Simulation summary

compound & symmetry & case & theory & remark & result \\
\hline
CuZnV2 & P4mm & - & HSE06 hybrid DFT & - & electronic density of states near the Fermi level (within about 0.2 eV) 0.637 states/eV per atom; average vF 4.658 10⁵ m/s \\
VNi6Cd & P4/mmm & - & DFT (PBEsol) & - & electronic density of states near the Fermi level (within about 0.2 eV) 0.919 states/eV per atom; Voigt–Reuss–Hill shear modulus 87.78 GPa; Young's modulus E in the Hill approximation 230.3 GPa; C11 276.1 GPa; C12 173.9 GPa; C13 165.7 GPa \\
NbSi & Pm-3m & - & DFT-LDA & - & electronic density of states near the Fermi level (within about 0.2 eV) 0.793 states/eV per atom; average vF 4.773 10⁵ m/s \\
Nb3C2 & C2/m & - & DFT (PBEsol) & - & electronic density of states near the Fermi level (within about 0.2 eV) 0.509 states/eV per atom; Voigt–Reuss–Hill shear modulus 131.4 GPa; Young's modulus E in the Hill approximation 332.9 GPa; isotropic Poisson ratio (VRH) 0.267; isotropic aggregate VP 7.268 km/s; transverse acoustic velocity vT in polycrystalline form 4.100 km/s \\
CuNb & Cmcm & - & DFT-LDA & - & electronic density of states near the Fermi level (within about 0.2 eV) 0.685 states/eV per atom \\
V3Mo2 & R-3m & -1.5% uniaxial strain along [0001] & r2SCAN+SOC & - & electronic density of states near the Fermi level (within about 0.2 eV) 0.911 states/eV per atom; strain energy per atom 1.627 meV per atom; σ (uniaxial, tension positive) -1.857 GPa \\
hexagonal yttrium disilicide & - & +1.2% [1-100] uniaxial strain & r2SCAN+rVV10 & - & electronic density of states near the Fermi level (within about 0.2 eV) 0.534 states/eV per atom; average vF 7.329 10⁵ m/s; σ (uniaxial, tension positive) -2.378 GPa \\
Hf3W2 & R-3m & on the lattice of Ta3W2 & vdW-DF3-opt2 & - & electronic density of states near the Fermi level (within about 0.2 eV) 0.914 states/eV per atom \\
InGa2N2As & Imm2 & - & HSE06 hybrid DFT & - & electronic density of states near the Fermi level (within about 0.2 eV) 0.075 states/eV per atom; Voigt–Reuss–Hill shear modulus 52.91 GPa; Young's modulus E in the Hill approximation 138.7 GPa; isotropic Poisson ratio (VRH) 0.311; Vickers hardness HV from an empirical formula 7.990 GPa; isotropic aggregate VP 5.575 km/s \\
Mg2ScPd3 & P4/mmm & +3% uniaxial strain along [110], other dimensions held & AM05 & - & electronic density of states near the Fermi level (within about 0.2 eV) 0.475 states/eV per atom; strain energy per atom 7.844 meV per atom; σ (uniaxial, tension positive) 4.966 GPa \\
In2Fe2LaB & P4/mmm & - & vdW-DF-cx & - & electronic density of states near the Fermi level (within about 0.2 eV) 0.752 states/eV per atom \\
VHf2MoC4 & Pmmm & - & mBEEF & - & electronic density of states near the Fermi level (within about 0.2 eV) 0.423 states/eV per atom \\
Ga3Cu2La & P6/mmm & - & OFR2 & - & electronic density of states near the Fermi level (within about 0.2 eV) 0.291 states/eV per atom \\
PdTeSe & P21/m & - & SCAN & - & electronic density of states near the Fermi level (within about 0.2 eV) 0.407 states/eV per atom; energy relative to the P3m1 phase 6.53 meV per atom \\
In3NAsSb & P3m1 & +1% [1-100] uniaxial strain & r2SCAN meta-GGA & - & electronic density of states near the Fermi level (within about 0.2 eV) 0.153 states/eV per atom; strain energy per atom 0.236 meV per atom; σ (uniaxial, tension positive) 0.389 GPa \\
ordered W0.8Mo0.2 & Fmmm & +2.4% [010] uniaxial strain & DFT (PBEsol) & - & electronic density of states near the Fermi level (within about 0.2 eV) 0.506 states/eV per atom; strain energy per atom 10.11 meV per atom; σ (uniaxial, tension positive) 8.753 GPa \\
Y4CNS2 & P2/m & - & LDA (VWN) & - & electronic density of states near the Fermi level (within about 0.2 eV) 0.224 states/eV per atom \\
RuIrLa4Ca4 & I4/mmm & (001)-plane biaxial strain: +1% & DFT (PBEsol) & - & electronic density of states near the Fermi level (within about 0.2 eV) 0.866 states/eV per atom; strain energy per atom 1.656 meV per atom; half-trace of the in-plane stress tensor (compression negative) 0.859 GPa \\
hcp Hf & P63/mmc & +1% biaxial strain in the (10-10) plane & HSEsol & - & electronic density of states near the Fermi level (within about 0.2 eV) 0.498 states/eV per atom; average vF 5.400 10⁵ m/s; strain energy per atom 2.558 meV per atom; half-trace of the in-plane stress tensor (compression negative) 2.040 GPa \\
Y4Ir2AgAuC2 & I4/mmm & - & PBEsol+SOC & - & electronic density of states near the Fermi level (within about 0.2 eV) 0.311 states/eV per atom \\
Ge2SSeTe2 & P3m1 & - & rMS-RPBEl & - & electronic density of states near the Fermi level (within about 0.2 eV) 0.673 states/eV per atom \\
PtTa & P4/mmm & - & r2SCAN-L & - & electronic density of states near the Fermi level (within about 0.2 eV) 0.580 states/eV per atom; average vF 6.108 10⁵ m/s \\
NaO3 (sodium ozonide) & P21 & under 10 GPa & DFT (PBEsol) & doubtful: the cells may differ in a second way, such as a distortion that only some of them made, so their differences needn't come from the stated change & electronic density of states near the Fermi level (within about 0.2 eV) 0.518 states/eV per atom \\
RuLa3Sb & Pm-3m & - & DFT (PBEsol) & - & electronic density of states near the Fermi level (within about 0.2 eV) 0.864 states/eV per atom; Voigt–Reuss–Hill shear modulus 24.09 GPa; Young's modulus E in the Hill approximation 63.68 GPa; isotropic Poisson ratio (VRH) 0.322; isotropic aggregate VP 3.638 km/s; transverse acoustic velocity vT in polycrystalline form 1.865 km/s \\